Computed values

Crystal; Symmetry; Case; Method; Remark; Result
polar dissociation of an isolated ZrCl2I molecule to ZrClI⁺ and Cl⁻ by electron impact; -; -; CCSD(T)//ωB97X-D3(BJ); not checked against measurements; thermochemical threshold energy at 0 K 8.84 eV
an S vacancy near the interface of h-BN on monolayer MoS2; -; 1.5 Å into the monolayer MoS2 from interface 1, total charge +1, reaction: H in the S vacancy → the vacancy + H on a nearby anion; r2SCAN+rVV10 + transition-state theory with a kT/h prefactor; "one path at one site in one model; may include a change elsewhere in the stack; not checked against measurements"; "log10 of the zero-point-corrected forward rate per second (at 125 °C) -8.4; log10 of the zero-point-corrected forward rate per second (at 400 °C) 0.5; log10 of the zero-point-corrected reverse rate per second (at 125 °C) 0.2; log10 of the zero-point-corrected reverse rate per second (at 400 °C) 5.7"
substitutional N at the O site in a-InGaZnO with In:Ga:Zn = 2:2:1; -; O site, original bond lengths 1.84 Å (Ga), 2.02 Å (Zn), 2.09 Å (In); DFT (r2SCAN); "a learned potential made the glass; not checked against measurements, and a related check on crystals missed; a single hole may be bound too weakly; one site in one model"; effective correlation energy U 0.86 eV
the reaction WOF3* → WOF2* + F* on Si-terminated tetragonal WSi2(112); -; -; optB88-vdW//rev-vdW-DF2; this method puts whole depositions too far uphill; reaction energy (each species adsorbed separately) -0.42 eV
InGaZnO4 (IGZO); P2/m, no. 10; Cr dopant on a Ga site, cation-ordered cell, M = 1 μB at charge +2, M = 2 μB at charge +1; DFT (r2SCAN); "from an extrapolated curve; such barriers missed their lab check, and real ones can be far lower"; "Marcus capture barrier (electron capture at charge +2) 0.23 eV; classical capture barrier from the configuration-coordinate curves (hole capture at charge +1) 0.21 eV; Marcus capture barrier (hole capture at charge +1) 0.21 eV"
ionizing electron–AlCl2(OSiH3) collision in the gas phase that yields the AlCl2 cation, a neutral SiH3O fragment and 2 free electrons; -; -; r2SCAN-D4//ωB97X-D3(BJ); not checked against measurements; thermochemical threshold energy at 0 K 13.37 eV
bare W(110); -; "reaction MoCl5 → MoCl4* + Cl* at a full inhibitor layer of acetylacetone (enol) (bound by Hacac → C5H7O2* + ½ H2; 2.7 per nm²), 1.48 nm² cell, gas at 10 Pa"; transition-state theory on rev-vdW-DF2//r2SCAN+rVV10; "not checked against measurements; an unconfirmed saddle; other bonds change too; the inhibitors move aside, over an unknown barrier; the product can fall back, so it assumes a further step that takes 1 s; with estimated vibrations"; "log10 of the net rate per site in s⁻¹, ignoring competing reactions (250 °C) -2.5; log10 of the net rate per site in s⁻¹, ignoring competing reactions (400 °C) -5.0; log10 of the net rate per site in s⁻¹, ignoring competing reactions (550 °C) -6.6"
*CH2CO → *CH2C + *O over Co(0001); -; -; optB88-vdW//rev-vdW-DF2; the same calculation in rev-vdW-DF2 missed its lab check; "activation barrier from the adsorbed reactant 0.80 eV; energy of the transition state relative to the gas-phase reactant -0.55 eV"
Mo(110) with adsorbed CH2CH(O)CHCH; -; -; optB88-vdW//rev-vdW-DF2; the same calculation in rev-vdW-DF2 missed its lab check; formation energy (against CH4(g), H2O(g) and H2(g)) 2.09 eV
B2 OsHf; -; r²SCAN geometry; hybrid DFT (HSE06); -; product ρλ of resistivity and mean free path (constant mean free path) 36.2 ×10⁻¹⁶ Ω m²
elementary step cyclo[CH(SiCl2)CHCHCHCH]* → cyclo[CH(SiCl)CHCHCHCH]* + Cl* on the Co/Si-terminated CoSi2(110) surface; -; -; r2SCAN+rVV10//rev-vdW-DF2; the same calculation in rev-vdW-DF2 missed its lab check; activation barrier from the adsorbed reactant 0.43 eV
amorphous SiO2 with 4.1 Si-CH3 per nm²; -; "C atom (in CH3; bonded to 3 H, and to Si of the surface) of reacted GaMe3 (split into C2H6Ga (on O) and CH3 (on Si)), coverage 0.69 per nm²"; HSE06 ΔSCF on r2SCAN+rVV10 geometries; "not checked against measurements; one small patch, and a learned potential made the glass; other products may be lower"; core-level C 1s binding-energy shift (relative to C bonded to 3 H and Ga in gaseous GaMe3) -0.27 eV
rutile tin dioxide; -; Mg dopant on a Sn site, charge 0, spin 1, about C2v symmetry, nucleus: Sn with 6 O at 2.03 to 2.08 Å, 3.58 Å from the atom with the most spin, mean of 4 alike; hybrid DFT (HSE06); -; net spin on the atom (in its Voronoi cell) 0.000 electrons
Cu3Au-type Cu3Pt; -; r²SCAN geometry; r2SCAN with spin–orbit coupling; -; "ballistic conductance per area (across the (001) plane) 0.798 ×10¹⁵ S/m²; ballistic conductance per area (across the (110) plane) 0.859 ×10¹⁵ S/m²; ballistic conductance per area (across the (111) plane) 0.874 ×10¹⁵ S/m²"
amorphous Ga2O3; -; "Ga atom (neighbours O at 1.85, 1.88 and 1.93 Å; H at 2.05 Å; nearest metal Ga at 3.09 Å; 1.83 Å from the defect) with the most spin in its sphere at an O vacancy holding one H (charge 0; as H on metal; the missing O was bonded to 3 Ga; nearest metals Ga at 1.8 Å, Ga at 2.2 Å, Ga at 2.2 Å, Ga at 3.0 Å and Ga at 3.2 Å)"; LAK on r2SCAN geometries; "not checked against measurements; a learned potential made the glass; the isotropic part lacks core polarization; this form is never the stable one in HSE06"; "isotropic ⁶⁹Ga hyperfine coupling 4256 MHz; principal ⁶⁹Ga hyperfine value (smallest in size) 4181 MHz; principal ⁶⁹Ga hyperfine value (middle in size) 4186 MHz; principal ⁶⁹Ga hyperfine value (largest in size) 4401 MHz"
intergranular diffusion of Pt along the Σ5 (210)[001] symmetrical tilt boundary in fcc Cu; -; -; DFT (PBEsol); the same calculation in r2SCAN missed its lab check; "energy of the substitutional Pt above the most stable state of Pt there 0.00 eV; energy of the pair of substitutional Pt and a vacancy on Cu sites above the most stable state of Pt there 0.48 eV; energy of the Pt interstitial or interstitialcy above the most stable state of Pt there 0.28 eV"
Hacac on Ir(211); -; Hacac: acetylacetone (enol); detailed balance with unit sticking on RPBE//rev-vdW-DF2; the same calculation in rev-vdW-DF2 missed its lab check on binding energies; "log10 of the desorption rate constant in s⁻¹ (200 °C) 11.1; log10 of the desorption rate constant in s⁻¹ (300 °C) 12.4; log10 of the desorption rate constant in s⁻¹ (400 °C) 13.3"
gas-phase reaction Ta(NEtMe)5 + NH3 → Ta(NH2)(NEtMe)4 + HNEtMe; -; -; ωB97M(2)//PBE0-D3(BJ); "not checked against measurements; the barrier from the reactants' complex may be much higher"; activation enthalpy at 298 K (one step, from separated reactants) 24.9 kJ/mol
PdSrSi; P213, no. 198; r²SCAN geometry; LAK + Boltzmann transport with a constant mean free path; the same calculation in r2SCAN missed its lab check; "apparent carrier density from the size of the mean Hall coefficient at 295 K 0.529 ×10²² cm⁻³; Hall mobility at 295 K per nm of mean free path 2.84 cm²/(V s)"
LaF3(0001) facet; -; reaction La(CH3)2* + F* + Al(CH3)3(g) → La(CH3)3* + AlF(CH3)2(g) at a top La atom (originally bonded to 9 F), 1.33 nm² supercell; ωB97M-V//r2SCAN+rVV10; not checked against measurements; reaction energy of the ligand's uptake 1.32 eV
gas-phase reaction ZnCl(NEt2) → ZnHCl + EtN=CHMe; -; -; ωB97M-V//PBE0-D3(BJ); not checked against measurements; "reaction enthalpy at 298 K 79.2 kJ/mol; Gibbs energy of reaction at 298 K and 1 bar 31 kJ/mol; Gibbs energy of reaction at 500 K and 1 bar -5 kJ/mol; Gibbs energy of reaction at 700 K and 1 bar -41 kJ/mol"
amorphous TiO2 with 4.1 OH per 100 Å² of surface; -; "reaction O-H* + MoO2Cl2 → O-MoO2Cl* + HCl at a full inhibitor layer of aniline (bound by aniline + OH* → C6H6N* + H2O; 2.7 per nm²), surface cell area 1.46 nm²"; optB88-vdW//r2SCAN+rVV10; "not checked against measurements; one patch of a glass that a learned potential made"; "transition-state energy (relative to the separated reactants) -1.00 eV; activation barrier (from the adsorbed state) 0.47 eV; shift of the transition-state energy by the inhibitor (inhibited less uninhibited surface, each at its best site) -0.23 eV; reaction energy (from the separated reactants to the adsorbed products) -1.15 eV; reaction energy (from the separated reactants to the separated products) -0.56 eV"
pristine TiN(100); -; CF3COOH adsorbed, 1.16 nm² supercell, gas pressure 10 Pa; transition-state theory on optB88-vdW//r2SCAN+rVV10; not checked against measurements; log10 of the equilibrium fractional coverage by the intact molecule, ignoring reactions (250 °C) -0.3
polar dissociation of an isolated MoF2(OH) molecule to MoF(OH)⁺ and F⁻ by electron impact; -; -; B2GP-PLYP-D3(BJ)//ωB97X-D3(BJ); not checked against measurements; thermochemical threshold energy at 0 K 9.94 eV